Relaxed structures from a DFT study of Y on Ta's site at the 1/2⟨111⟩ screw dislocation in Ta (Im-3m)

They can include metastable forms and reference structures, such as a clean host or a free molecule. Learned potentials proposed many of the starting structures, and made any amorphous part.

The defect in the dipole's cell (Ta404Y), relaxed in PBEsol with the first 222 atoms held:
405
Lattice="20.1175 -20.9409 1.3583 20.1175 20.9409 -1.3583 0 0 8.5265" pbc="T T T"
Ta 20.804 17.443 -1.094
Ta 27.516 10.471 -0.531
Ta 23.479 8.151 -0.363
Ta 23.48 12.792 -0.355
Ta 19.458 5.823 -0.274
Ta 19.456 10.471 -0.34
Ta 19.476 1.164 -0.065
Ta 19.476 19.778 -0.01
Ta 15.485 -1.178 0.117
Ta 10.098 3.543 0.249
Ta 4.705 -1.177 0.336
Ta 30.211 5.833 0.265
Ta 11.452 -3.509 0.509
Ta 26.17 8.152 0.489
Ta 26.17 12.791 0.496
Ta 11.443 -8.153 0.598
Ta 18.118 8.146 0.607
Ta 22.138 10.472 0.596
Ta 8.746 1.156 0.714
Ta 4.737 3.485 0.741
Ta 22.137 5.828 0.661
Ta 22.138 15.115 0.682
Ta 18.129 3.491 0.756
Ta 7.401 -5.836 0.891
Ta 14.124 1.143 0.868
Ta 18.154 -1.172 1.024
Ta 32.905 5.837 1.008
Ta 18.167 -15.114 1.217
Ta 3.366 -3.504 1.169
Ta 7.351 -1.213 1.179
Ta 18.167 -10.471 1.303
Ta 14.141 -3.52 1.258
Ta 28.863 8.154 1.301
Ta 14.135 -12.79 1.402
Ta 14.135 -8.151 1.41
Ta 3.385 1.16 1.489
Ta 12.771 3.489 1.484
Ta 24.823 5.833 1.543
Ta 24.824 10.471 1.48
Ta 10.094 -10.47 1.628
Ta 10.095 -5.832 1.634
Ta 10.096 -1.192 1.639
Ta 16.785 5.818 1.579
Ta 20.797 8.15 1.568
Ta 20.796 12.794 1.581
Ta 24.825 15.109 1.56
Ta 20.803 3.499 1.711
Ta 20.804 17.443 1.748
Ta 16.803 1.158 1.829
Ta 20.829 -19.777 1.908
Ta 7.421 3.49 1.853
Ta 6.049 -3.521 2.023
Ta 16.822 -17.436 2.087
Ta 20.845 -15.119 2.147
Ta 16.823 -3.507 2.117
Ta 12.84 -1.213 2.105
Ta 31.56 8.154 2.078
Ta 16.825 -12.791 2.253
Ta 16.826 -8.151 2.261
Ta 2.035 -1.172 2.281
Ta 27.516 10.471 2.311
Ta 12.789 -10.47 2.43
Ta 12.789 -5.837 2.379
Ta 6.066 1.143 2.444
Ta 27.517 5.838 2.362
Ta 38.271 1.172 2.46
Ta 23.479 8.151 2.48
Ta 19.456 10.471 2.502
Ta 23.48 12.792 2.488
Ta 11.444 1.152 2.59
Ta 15.453 3.483 2.594
Ta 19.458 5.823 2.568
Ta 8.746 -8.153 2.663
Ta 8.739 -3.509 2.764
Ta 19.476 1.164 2.777
Ta 19.476 19.778 2.833
Ta 19.501 -17.442 2.993
Ta 15.485 -1.178 2.959
Ta 10.098 3.543 3.091
Ta 30.211 5.833 3.107
Ta 15.48 -15.108 3.181
Ta 19.509 -12.793 3.16
Ta 15.482 -5.833 3.197
Ta 4.705 -1.177 3.178
Ta 15.481 -10.47 3.261
Ta 26.17 8.152 3.331
Ta 26.17 12.791 3.339
Ta 11.443 -8.153 3.44
Ta 11.452 -3.509 3.352
Ta 18.118 8.146 3.449
Ta 22.138 10.472 3.438
Ta 22.137 5.828 3.503
Ta 22.138 15.115 3.524
Ta 8.746 1.156 3.556
Ta 4.737 3.485 3.583
Ta 18.129 3.491 3.598
Ta 7.401 -5.836 3.733
Ta 14.124 1.143 3.71
Ta 32.905 5.837 3.85
Ta 22.175 -17.45 3.944
Ta 18.154 -1.172 3.866
Ta 3.366 -3.504 4.011
Ta 7.351 -1.213 4.021
Ta 18.167 -15.114 4.059
Ta 18.167 -10.471 4.145
Ta 14.141 -3.52 4.1
Ta 28.863 8.154 4.143
Ta 14.135 -12.79 4.245
Ta 14.135 -8.151 4.252
Ta 3.385 1.16 4.331
Ta 12.771 3.489 4.326
Ta 24.824 10.471 4.322
Ta 16.785 5.818 4.422
Ta 24.823 5.833 4.386
Ta 20.797 8.15 4.41
Ta 20.796 12.794 4.423
Ta 24.825 15.109 4.402
Ta 10.094 -10.47 4.47
Ta 10.095 -5.832 4.476
Ta 10.096 -1.192 4.481
Ta 20.803 3.499 4.553
Ta 20.804 17.443 4.59
Ta 16.803 1.158 4.671
Ta 7.421 3.49 4.695
Ta 20.829 -19.777 4.751
Ta 16.822 -17.436 4.93
Ta 6.049 -3.521 4.865
Ta 12.84 -1.213 4.947
Ta 31.56 8.154 4.92
Ta 20.845 -15.119 4.989
Ta 16.823 -3.507 4.959
Ta 16.824 -12.791 5.095
Ta 16.826 -8.151 5.103
Ta 2.035 -1.172 5.123
Ta 12.789 -5.837 5.221
Ta 27.517 5.837 5.204
Ta 27.516 10.471 5.153
Ta 12.789 -10.47 5.272
Ta 6.066 1.143 5.286
Ta 38.271 1.172 5.302
Ta 23.479 8.151 5.322
Ta 19.456 10.471 5.344
Ta 23.48 12.792 5.33
Ta 11.444 1.152 5.432
Ta 15.453 3.483 5.436
Ta 19.458 5.823 5.41
Ta 8.746 -8.153 5.505
Ta 8.739 -3.509 5.606
Ta 19.476 1.164 5.619
Ta 19.476 19.778 5.675
Ta 19.501 -17.442 5.835
Ta 15.485 -1.178 5.801
Ta 10.098 3.543 5.934
Ta 30.211 5.833 5.949
Ta 15.48 -15.108 6.023
Ta 19.509 -12.793 6.002
Ta 15.482 -5.833 6.039
Ta 4.705 -1.177 6.02
Ta 15.481 -10.47 6.103
Ta 11.452 -3.509 6.194
Ta 26.17 8.152 6.173
Ta 26.17 12.791 6.181
Ta 11.443 -8.153 6.282
Ta 22.137 5.828 6.345
Ta 18.118 8.146 6.291
Ta 22.138 10.472 6.28
Ta 8.746 1.156 6.398
Ta 4.736 3.485 6.425
Ta 18.129 3.491 6.441
Ta 22.138 15.115 6.365
Ta 7.401 -5.836 6.575
Ta 14.124 1.143 6.553
Ta 18.154 -1.172 6.708
Ta 32.905 5.837 6.692
Ta 22.175 -17.45 6.786
Ta 18.167 -15.114 6.901
Ta 3.366 -3.504 6.854
Ta 14.141 -3.52 6.942
Ta 7.351 -1.213 6.863
Ta 18.167 -10.471 6.987
Ta 28.863 8.154 6.985
Ta 14.135 -12.79 7.087
Ta 14.135 -8.151 7.094
Ta 3.385 1.16 7.173
Ta 12.771 3.489 7.168
Ta 24.823 5.833 7.227
Ta 24.824 10.471 7.163
Ta 24.825 15.109 7.244
Ta 10.094 -10.47 7.313
Ta 10.095 -5.832 7.318
Ta 10.096 -1.192 7.323
Ta 16.785 5.818 7.263
Ta 20.797 8.15 7.252
Ta 20.796 12.794 7.264
Ta 20.803 3.499 7.395
Ta 16.803 1.158 7.513
Ta 7.421 3.49 7.536
Ta 20.829 -19.777 7.593
Ta 6.049 -3.521 7.707
Ta 16.822 -17.436 7.772
Ta 20.845 -15.119 7.831
Ta 16.823 -3.507 7.802
Ta 12.839 -1.213 7.789
Ta 31.56 8.154 7.762
Ta 16.824 -12.791 7.938
Ta 16.826 -8.151 7.946
Ta 2.035 -1.172 7.965
Ta 27.517 5.838 8.046
Ta 12.789 -10.47 8.114
Ta 12.789 -5.837 8.063
Ta 6.066 1.143 8.128
Ta 38.271 1.173 8.144
Ta 8.746 -8.153 8.347
Ta 11.444 1.152 8.274
Ta 15.453 3.483 8.277
Ta 8.739 -3.509 8.448
Ta 19.501 -17.442 8.678
Ta 19.508 -12.793 8.845
Ta 15.48 -15.108 8.865
Ta 15.481 -10.47 8.946
Ta 15.482 -5.833 8.882
Ta 22.175 -17.45 9.629
Ta 11.438 10.456 -0.6
Ta 15.447 8.139 -0.407
Ta 15.453 12.791 -0.388
Ta 23.48 3.511 -0.218
Ta 19.463 15.12 -0.246
Ta 34.259 3.523 -0.124
Ta 6.073 5.81 -0.017
Ta 30.212 1.206 0.257
Ta 10.098 8.134 0.265
Ta 27.501 -3.389 0.403
Ta 36.926 -1.156 0.413
Ta 14.116 5.813 0.529
Ta 14.115 10.463 0.479
Ta 27.486 -8.247 0.56
Ta 26.164 3.527 0.64
Ta 18.122 12.796 0.623
Ta 32.958 1.217 0.72
Ta 18.134 17.453 0.801
Ta 31.653 -5.822 0.863
Ta 22.148 1.176 0.873
Ta 26.168 -1.114 1.029
Ta 22.17 -3.488 1.134
Ta 8.749 5.821 1.105
Ta 18.167 -5.827 1.236
Ta 35.578 -3.478 1.165
Ta 31.566 -1.145 1.19
Ta 22.184 -12.799 1.278
Ta 22.18 -8.148 1.284
Ta 26.187 -10.498 1.434
Ta 26.173 -5.812 1.359
Ta 28.855 3.516 1.389
Ta 12.774 8.142 1.366
Ta 12.786 12.789 1.393
Ta 16.784 10.469 1.517
Ta 35.603 1.18 1.563
Ta 16.792 15.125 1.614
Ta 30.23 -8.172 1.654
Ta 30.23 -3.524 1.668
Ta 24.818 1.184 1.78
Ta 34.258 -5.814 1.94
Ta 20.827 -1.163 1.962
Ta 31.569 3.512 1.977
Ta 24.846 -3.479 2.131
Ta 28.861 -1.134 2.132
Ta 20.846 -10.472 2.238
Ta 20.845 -5.821 2.165
Ta 11.443 5.822 2.249
Ta 11.436 10.463 2.241
Ta 24.859 -12.803 2.293
Ta 24.852 -8.147 2.296
Ta 34.246 -1.139 2.304
Ta 15.446 8.141 2.436
Ta 28.877 -10.485 2.502
Ta 15.448 12.797 2.458
Ta 28.89 -5.83 2.575
Ta 27.47 1.22 2.64
Ta 23.48 3.51 2.624
Ta 19.462 15.121 2.597
Ta 34.258 3.522 2.718
Ta 6.074 5.812 2.825
Ta 32.897 -3.485 2.905
Ta 23.499 -1.158 2.91
Ta 19.499 -3.498 3.027
Ta 23.518 -15.127 3.135
Ta 23.512 -5.816 3.145
Ta 30.213 1.197 3.098
Ta 10.094 8.142 3.105
Ta 23.521 -10.472 3.228
Ta 19.506 -8.149 3.169
Ta 27.534 -3.483 3.229
Ta 36.924 -1.157 3.256
Ta 14.112 10.47 3.318
Ta 27.536 -12.8 3.364
Ta 27.532 -8.155 3.371
Ta 14.116 5.812 3.371
Ta 26.164 3.523 3.481
Ta 18.121 12.796 3.466
Ta 32.957 1.214 3.562
Ta 18.134 17.452 3.643
Ta 31.579 -5.827 3.672
Ta 22.15 1.174 3.714
Ta 26.179 -1.134 3.868
Ta 8.749 5.821 3.945
Ta 22.174 -3.488 3.977
Ta 35.572 -3.483 4.01
Ta 31.564 -1.148 4.031
Ta 22.185 -12.798 4.12
Ta 22.184 -8.147 4.126
Ta 18.166 -5.827 4.078
Ta 26.174 -5.813 4.18
Ta 28.854 3.514 4.23
Ta 12.775 8.14 4.207
Ta 12.782 12.792 4.234
Ta 26.196 -10.478 4.27
Ta 35.602 1.179 4.406
Ta 16.784 10.469 4.357
Ta 30.214 -8.153 4.492
Ta 30.211 -3.538 4.505
Ta 16.789 15.126 4.456
Ta 24.82 1.182 4.621
Ta 34.24 -5.815 4.776
Ta 20.826 -1.162 4.802
Ta 31.568 3.513 4.818
Ta 20.842 -5.821 5.008
Ta 24.844 -3.474 4.973
Ta 28.859 -1.136 4.97
Ta 24.86 -12.802 5.134
Ta 20.846 -10.473 5.078
Ta 24.85 -8.148 5.138
Ta 34.245 -1.141 5.143
Ta 11.443 5.821 5.09
Ta 11.445 10.444 5.076
Ta 28.875 -10.485 5.344
Ta 28.844 -5.822 5.265
Ta 15.446 8.14 5.278
Ta 15.452 12.796 5.299
Ta 19.462 15.121 5.439
Ta 27.466 1.22 5.481
Ta 23.481 3.509 5.466
Ta 34.259 3.525 5.56
Ta 32.893 -3.484 5.747
Ta 23.496 -1.15 5.748
Ta 6.073 5.81 5.667
Ta 19.499 -3.497 5.869
Ta 30.21 1.208 5.939
Ta 23.519 -15.126 5.977
Ta 19.506 -8.149 6.012
Ta 23.493 -5.815 5.981
Ta 10.094 8.133 5.951
Ta 23.517 -10.477 6.067
Ta 27.517 -3.459 6.068
Ta 36.924 -1.157 6.096
Ta 27.532 -12.808 6.203
Ta 27.517 -8.169 6.205
Ta 14.116 5.812 6.213
Ta 14.117 10.466 6.165
Ta 26.163 3.526 6.323
Ta 18.123 12.796 6.307
Ta 32.961 1.222 6.404
Ta 31.575 -5.824 6.496
Ta 18.135 17.452 6.485
Ta 22.148 1.176 6.557
Ta 26.174 -1.126 6.708
Ta 22.17 -3.482 6.821
Ta 8.749 5.819 6.788
Ta 18.166 -5.826 6.92
Ta 35.577 -3.482 6.851
Ta 31.579 -1.125 6.876
Ta 22.184 -12.799 6.962
Ta 22.179 -8.152 6.972
Ta 26.099 -5.809 6.989
Ta 26.194 -10.484 7.11
Ta 28.854 3.519 7.072
Ta 12.776 8.137 7.052
Ta 12.786 12.787 7.075
Ta 35.604 1.181 7.248
Ta 16.786 10.467 7.2
Ta 30.259 -8.247 7.303
Ta 30.245 -3.457 7.318
Ta 16.792 15.125 7.296
Ta 24.815 1.188 7.461
Ta 34.24 -5.815 7.614
Ta 20.824 -1.161 7.645
Ta 31.568 3.515 7.661
Ta 24.844 -3.469 7.814
Ta 28.854 -1.112 7.809
Ta 20.843 -10.474 7.921
Ta 20.842 -5.821 7.853
Ta 11.444 5.819 7.933
Ta 24.858 -12.806 7.974
Ta 24.848 -8.152 7.981
Ta 34.252 -1.14 7.989
Ta 28.875 -10.495 8.187
Y 28.863 -5.84 8.182
Ta 27.464 1.231 8.323
Ta 32.9 -3.481 8.589
Ta 23.493 -1.153 8.589
Ta 19.498 -3.497 8.711
Ta 23.518 -15.127 8.819
Ta 23.515 -5.816 8.832
Ta 23.514 -10.475 8.907
Ta 19.505 -8.15 8.854
Ta 27.535 -12.81 9.045

The defect in the dipole's cell (Ta404Y), relaxed in PBEsol with the first 222 atoms held:
405
Lattice="20.1175 -20.9409 1.3583 20.1175 20.9409 -1.3583 0 0 8.5265" pbc="T T T"
Ta 20.804 17.443 -1.094
Ta 27.516 10.471 -0.531
Ta 15.443 8.143 -0.408
Ta 23.479 8.151 -0.363
Ta 15.443 12.799 -0.393
Ta 23.48 12.792 -0.355
Ta 19.458 5.823 -0.274
Ta 19.456 10.471 -0.34
Ta 23.482 3.508 -0.218
Ta 19.46 15.12 -0.248
Ta 19.476 1.164 -0.065
Ta 19.476 19.778 -0.01
Ta 10.098 3.543 0.249
Ta 4.705 -1.177 0.336
Ta 30.21 1.193 0.26
Ta 30.211 5.833 0.265
Ta 36.921 -1.159 0.41
Ta 11.452 -3.509 0.509
Ta 14.115 5.815 0.529
Ta 26.17 8.152 0.489
Ta 14.104 10.471 0.475
Ta 26.17 12.791 0.496
Ta 26.166 3.521 0.641
Ta 18.118 8.146 0.607
Ta 22.138 10.472 0.596
Ta 18.118 12.797 0.62
Ta 8.746 1.156 0.714
Ta 32.955 1.214 0.72
Ta 22.137 5.828 0.661
Ta 22.138 15.115 0.682
Ta 31.557 -5.825 0.795
Ta 18.129 3.491 0.756
Ta 18.13 17.451 0.797
Ta 7.401 -5.836 0.891
Ta 14.124 1.143 0.868
Ta 22.152 1.173 0.875
Ta 3.366 -3.504 1.169
Ta 35.57 -3.484 1.158
Ta 7.351 -1.213 1.179
Ta 31.56 -1.156 1.185
Ta 28.863 8.154 1.301
Ta 28.854 3.51 1.389
Ta 12.771 8.145 1.365
Ta 12.771 12.797 1.38
Ta 12.771 3.489 1.484
Ta 24.823 5.833 1.543
Ta 16.779 10.472 1.513
Ta 24.824 10.471 1.48
Ta 10.095 -5.832 1.634
Ta 30.208 -3.543 1.65
Ta 10.096 -1.192 1.639
Ta 16.785 5.818 1.579
Ta 20.797 8.15 1.568
Ta 20.796 12.794 1.581
Ta 16.786 15.125 1.607
Ta 24.825 15.109 1.56
Ta 20.803 3.499 1.711
Ta 20.804 17.443 1.748
Ta 16.803 1.158 1.829
Ta 24.821 1.179 1.782
Ta 34.231 -5.815 1.916
Ta 6.049 -3.521 2.023
Ta 31.567 3.509 1.977
Ta 12.84 -1.213 2.105
Ta 28.862 -1.151 2.151
Ta 11.442 5.825 2.249
Ta 2.035 -1.172 2.281
Ta 34.24 -1.143 2.297
Ta 27.516 10.471 2.311
Ta 27.517 5.838 2.362
Ta 15.443 8.143 2.435
Ta 15.443 12.799 2.449
Ta 23.479 8.151 2.48
Ta 19.456 10.471 2.502
Ta 23.48 12.792 2.488
Ta 11.444 1.152 2.59
Ta 27.466 1.213 2.636
Ta 15.453 3.483 2.594
Ta 23.482 3.508 2.624
Ta 19.458 5.823 2.568
Ta 19.46 15.12 2.594
Ta 8.746 -8.153 2.663
Ta 8.739 -3.509 2.764
Ta 19.476 1.164 2.777
Ta 19.476 19.778 2.833
Ta 32.885 -3.49 2.888
Ta 30.21 1.193 3.102
Ta 10.098 3.543 3.091
Ta 30.211 5.833 3.107
Ta 4.705 -1.177 3.178
Ta 36.921 -1.159 3.252
Ta 26.17 8.152 3.331
Ta 14.104 10.471 3.317
Ta 26.17 12.791 3.339
Ta 11.452 -3.509 3.352
Ta 14.115 5.815 3.371
Ta 18.118 8.146 3.449
Ta 22.138 10.472 3.438
Ta 26.166 3.521 3.483
Ta 22.137 5.828 3.503
Ta 18.118 12.796 3.462
Ta 22.138 15.115 3.524
Ta 31.557 -5.825 3.637
Ta 8.746 1.156 3.556
Ta 32.955 1.214 3.562
Ta 18.129 3.491 3.598
Ta 18.13 17.451 3.639
Ta 7.401 -5.836 3.733
Ta 14.124 1.143 3.71
Ta 22.152 1.173 3.717
Ta 3.366 -3.504 4.011
Ta 35.569 -3.484 4
Ta 7.351 -1.213 4.021
Ta 31.56 -1.156 4.027
Ta 28.863 8.154 4.143
Ta 28.854 3.51 4.232
Ta 12.771 8.145 4.207
Ta 12.771 12.797 4.222
Ta 12.771 3.489 4.326
Ta 24.824 10.471 4.322
Ta 16.785 5.818 4.422
Ta 24.823 5.833 4.386
Ta 20.797 8.15 4.41
Ta 16.779 10.472 4.355
Ta 20.796 12.794 4.423
Ta 16.786 15.125 4.449
Ta 24.825 15.109 4.402
Ta 10.095 -5.832 4.476
Ta 30.208 -3.543 4.492
Ta 10.096 -1.192 4.481
Ta 24.821 1.179 4.624
Ta 20.803 3.499 4.553
Ta 20.804 17.443 4.59
Ta 16.803 1.158 4.671
Ta 34.231 -5.815 4.759
Ta 31.567 3.509 4.819
Ta 6.049 -3.521 4.865
Ta 12.84 -1.213 4.947
Ta 28.862 -1.152 4.993
Ta 2.035 -1.172 5.123
Ta 34.24 -1.143 5.139
Ta 11.441 5.825 5.091
Ta 27.517 5.837 5.204
Ta 27.516 10.471 5.153
Ta 15.443 8.143 5.277
Ta 23.479 8.151 5.322
Ta 19.456 10.471 5.344
Ta 15.443 12.799 5.292
Ta 23.48 12.792 5.33
Ta 11.444 1.152 5.432
Ta 15.453 3.483 5.436
Ta 19.458 5.823 5.41
Ta 19.46 15.12 5.436
Ta 8.746 -8.153 5.505
Ta 27.466 1.213 5.478
Ta 23.482 3.508 5.466
Ta 8.739 -3.509 5.606
Ta 19.476 1.164 5.619
Ta 32.885 -3.489 5.73
Ta 19.476 19.778 5.675
Ta 30.21 1.193 5.944
Ta 10.098 3.543 5.934
Ta 30.211 5.833 5.949
Ta 4.705 -1.177 6.02
Ta 36.921 -1.159 6.094
Ta 11.452 -3.509 6.194
Ta 14.115 5.815 6.213
Ta 26.17 8.152 6.173
Ta 14.104 10.471 6.159
Ta 26.17 12.791 6.181
Ta 26.166 3.521 6.325
Ta 22.137 5.828 6.345
Ta 18.118 8.146 6.291
Ta 22.138 10.472 6.28
Ta 18.118 12.796 6.304
Ta 8.746 1.156 6.398
Ta 32.955 1.214 6.405
Ta 18.129 3.491 6.441
Ta 22.138 15.115 6.365
Ta 31.557 -5.825 6.479
Ta 18.13 17.451 6.481
Ta 7.401 -5.836 6.575
Ta 14.124 1.143 6.553
Ta 22.152 1.173 6.559
Ta 35.569 -3.484 6.842
Ta 3.366 -3.504 6.854
Ta 7.351 -1.213 6.863
Ta 31.56 -1.156 6.869
Ta 12.771 8.145 7.049
Ta 28.863 8.154 6.985
Ta 28.854 3.51 7.073
Ta 12.771 12.797 7.063
Ta 12.771 3.489 7.168
Ta 24.823 5.833 7.227
Ta 16.779 10.472 7.197
Ta 24.824 10.471 7.163
Ta 24.825 15.109 7.244
Ta 10.095 -5.832 7.318
Ta 30.208 -3.543 7.334
Ta 10.096 -1.192 7.323
Ta 16.785 5.818 7.263
Ta 20.797 8.15 7.252
Ta 20.796 12.794 7.264
Ta 16.786 15.125 7.291
Ta 20.803 3.499 7.395
Ta 16.803 1.158 7.513
Ta 24.821 1.179 7.466
Ta 34.231 -5.815 7.6
Ta 6.049 -3.521 7.707
Ta 31.567 3.509 7.661
Ta 12.839 -1.213 7.789
Ta 28.862 -1.152 7.835
Ta 11.442 5.825 7.933
Ta 2.035 -1.172 7.965
Ta 34.24 -1.143 7.981
Ta 27.517 5.838 8.046
Ta 8.746 -8.153 8.347
Ta 11.444 1.152 8.274
Ta 27.466 1.213 8.32
Ta 15.453 3.483 8.277
Ta 8.739 -3.509 8.448
Ta 32.885 -3.489 8.572
Ta 11.433 10.471 -0.6
Ta 34.255 3.518 -0.124
Ta 6.081 5.813 -0.02
Ta 15.483 -1.176 0.118
Ta 10.098 8.146 0.264
Ta 27.537 -3.486 0.415
Ta 27.538 -8.143 0.536
Ta 11.439 -8.152 0.598
Ta 4.739 3.481 0.739
Ta 18.153 -1.169 1.025
Ta 26.183 -1.14 1.03
Ta 32.901 5.835 1.007
Ta 22.177 -3.486 1.143
Ta 8.753 5.824 1.103
Ta 18.162 -15.124 1.222
Ta 18.164 -5.817 1.243
Ta 22.192 -12.807 1.274
Ta 18.154 -10.471 1.301
Ta 22.192 -8.135 1.29
Ta 14.139 -3.517 1.259
Ta 14.132 -12.794 1.398
Ta 26.211 -10.471 1.43
Ta 14.132 -8.147 1.406
Ta 26.197 -5.812 1.367
Ta 3.387 1.156 1.488
Ta 10.09 -10.47 1.628
Ta 30.216 -8.145 1.637
Ta 35.6 1.176 1.564
Ta 20.83 -19.781 1.907
Ta 7.423 3.487 1.852
Ta 20.83 -1.159 1.963
Ta 16.821 -17.44 2.089
Ta 20.845 -15.133 2.147
Ta 16.822 -3.503 2.119
Ta 24.855 -3.478 2.146
Ta 31.554 8.153 2.077
Ta 20.847 -10.472 2.161
Ta 20.847 -5.808 2.175
Ta 11.433 10.471 2.242
Ta 16.813 -12.799 2.252
Ta 24.874 -12.805 2.292
Ta 16.815 -8.143 2.261
Ta 24.874 -8.137 2.308
Ta 12.783 -10.47 2.426
Ta 12.785 -5.834 2.378
Ta 6.067 1.141 2.443
Ta 28.879 -10.47 2.502
Ta 28.868 -5.823 2.491
Ta 38.27 1.167 2.46
Ta 34.254 3.517 2.719
Ta 6.087 5.811 2.826
Ta 23.504 -1.154 2.911
Ta 19.5 -17.454 2.994
Ta 19.501 -3.487 3.031
Ta 15.484 -1.177 2.96
Ta 23.533 -15.15 3.122
Ta 19.494 -12.817 3.15
Ta 10.1 8.145 3.106
Ta 15.472 -15.116 3.181
Ta 15.451 -10.47 3.249
Ta 23.549 -10.471 3.223
Ta 19.494 -8.126 3.164
Ta 15.474 -5.825 3.198
Ta 23.534 -5.792 3.15
Ta 27.537 -3.485 3.256
Ta 27.546 -12.8 3.362
Ta 11.437 -8.152 3.439
Ta 27.545 -8.141 3.377
Ta 4.74 3.479 3.584
Ta 22.173 -17.463 3.947
Ta 18.153 -1.167 3.867
Ta 26.183 -1.14 3.872
Ta 8.755 5.822 3.947
Ta 32.899 5.833 3.85
Ta 22.175 -3.478 3.988
Ta 18.16 -15.126 4.062
Ta 22.237 -12.891 4.085
Ta 18.06 -10.472 4.112
Ta 22.238 -8.05 4.1
Ta 18.162 -5.815 4.084
Ta 14.138 -3.516 4.101
Ta 14.125 -12.797 4.244
Ta 26.203 -5.81 4.214
Ta 26.213 -10.471 4.269
Ta 14.125 -8.143 4.252
Ta 3.387 1.155 4.33
Ta 35.599 1.175 4.406
Ta 10.09 -10.47 4.469
Ta 30.217 -8.144 4.479
Ta 20.83 -19.784 4.75
Ta 7.425 3.487 4.695
Ta 20.83 -1.156 4.806
Ta 16.818 -17.444 4.929
Ta 31.554 8.153 4.919
Ta 20.844 -15.139 4.989
Ta 20.845 -5.802 5.016
Ta 16.82 -3.499 4.959
Ta 24.857 -3.476 4.991
Ta 16.807 -12.801 5.094
Ta 24.878 -12.809 5.134
Y 20.849 -10.471 5.081
Ta 16.809 -8.141 5.103
Ta 11.433 10.471 5.084
Ta 24.878 -8.133 5.15
Ta 12.783 -5.833 5.222
Ta 12.781 -10.47 5.272
Ta 28.883 -10.47 5.341
Ta 28.871 -5.822 5.335
Ta 6.067 1.141 5.285
Ta 38.269 1.168 5.302
Ta 34.254 3.518 5.561
Ta 6.084 5.808 5.666
Ta 19.502 -17.455 5.835
Ta 15.483 -1.176 5.803
Ta 23.504 -1.152 5.753
Ta 19.504 -3.486 5.872
Ta 10.098 8.145 5.948
Ta 15.47 -15.113 6.021
Ta 23.526 -15.136 5.974
Ta 19.453 -12.885 6.032
Ta 19.454 -8.058 6.048
Ta 15.471 -5.828 6.038
Ta 23.526 -5.805 6.002
Ta 15.467 -10.47 6.099
Ta 23.635 -10.471 6.113
Ta 27.539 -3.485 6.099
Ta 27.545 -12.804 6.202
Ta 27.544 -8.137 6.216
Ta 11.437 -8.152 6.282
Ta 4.739 3.482 6.424
Ta 18.153 -1.168 6.709
Ta 26.183 -1.14 6.714
Ta 32.901 5.834 6.693
Ta 22.178 -17.462 6.786
Ta 22.179 -3.478 6.828
Ta 8.753 5.823 6.789
Ta 18.153 -15.139 6.913
Ta 18.154 -5.802 6.934
Ta 14.138 -3.517 6.944
Ta 22.2 -12.818 6.97
Ta 18.139 -10.471 6.995
Ta 22.2 -8.123 6.986
Ta 14.124 -12.794 7.085
Ta 26.231 -10.47 7.122
Ta 14.124 -8.147 7.093
Ta 26.2 -5.808 7.054
Ta 3.387 1.156 7.172
Ta 35.6 1.175 7.248
Ta 10.092 -10.47 7.311
Ta 30.215 -8.145 7.321
Ta 7.423 3.488 7.537
Ta 20.83 -19.782 7.593
Ta 20.83 -1.159 7.65
Ta 16.82 -17.441 7.774
Ta 20.847 -15.133 7.831
Ta 16.821 -3.502 7.804
Ta 24.856 -3.48 7.831
Ta 31.556 8.153 7.761
Ta 16.812 -12.797 7.936
Ta 16.813 -8.145 7.945
Ta 20.848 -5.808 7.859
Ta 24.874 -12.805 7.976
Ta 20.852 -10.469 8.002
Ta 24.874 -8.136 7.992
Ta 12.785 -10.47 8.112
Ta 12.785 -5.834 8.065
Ta 6.067 1.141 8.127
Ta 38.27 1.169 8.144
Ta 28.881 -10.471 8.186
Ta 28.868 -5.822 8.178
Ta 23.504 -1.154 8.595
Ta 19.503 -17.448 8.681
Ta 19.504 -3.493 8.718
Ta 23.525 -15.133 8.814
Ta 19.503 -12.802 8.844
Ta 23.526 -5.808 8.842
Ta 15.477 -15.11 8.868
Ta 15.47 -10.471 8.939
Ta 23.539 -10.47 8.921
Ta 19.503 -8.139 8.859
Ta 15.478 -5.831 8.885
Ta 27.538 -12.798 9.048
Ta 22.176 -17.454 9.628
